Computed values

[r2SCAN meta-GGA] triclinic Y4Al4O11 in No. 1: magnetic moment = 0.00 μB per atom
[r2SCAN meta-GGA] monoclinic MgGa2SnN4 in No. 7: magnetic moment = 0.00 μB per atom
[r2SCAN meta-GGA] orthorhombic CaAuTl in No. 63: magnetic moment = 0.00 μB per atom
[rev-vdW-DF2] monoclinic Sc5SbTe5 in No. 12: magnetic moment = 0.00 μB per atom
[r2SCAN meta-GGA] tetragonal Hf4Os5Al in No. 123: magnetic moment = 0.00 μB per atom
[r2SCAN+rVV10] Ba6N3Br2Cl in P-3m1: magnetic moment = 0.00 μB per atom
[r2SCAN+U] CuCrO2 in R-3m: magnetic moment = 0.00 μB per atom
[HSE06 hybrid DFT] corundum-type In2O3 in R-3c: magnetic moment = 0.00 μB per atom
[r2SCAN+rVV10] tetragonal copper(I) azide in No. 141: magnetic moment = 0.00 μB per atom
[r2SCAN meta-GGA] tetragonal ordered Cd0.5Zn0.5Te in No. 122: magnetic moment = 0.00 μB per atom
[r2SCAN meta-GGA] Nb2MoRu in Fm-3m: magnetic moment = 0.00 μB per atom
[r2SCAN meta-GGA] orthorhombic NbNiH3 in No. 63: magnetic moment = 0.00 μB per atom